First-principles data

compound & system & method & remark & Hf 4f7/2 core-electron binding energy (CEBE) from the adsorbate-free substrate's vacuum level on a scale anchored to one measured line [eV] \\
\hline
hydroxylated monoclinic HfO$_2$(-111) surface (2.3 terminal OH/nm², 2.3 bridging OH/nm²) & Hf atom (in C13H17Hf; bonded to 11 C, and to O of the surface) of the adsorbed product of the step O-H* + Hf(MeCp)2Me(OMe) → O-Hf(MeCp)2Me* + MeOH, adsorbed at an areal density of 0.76/nm² & PBEsol ΔSCF on r2SCAN+rVV10 geometries & its lab check passed, but had no case like this; its calibration, in a metal, may not carry over; the product may have lower forms; less sure for a transition metal in a compound & 20.32 \\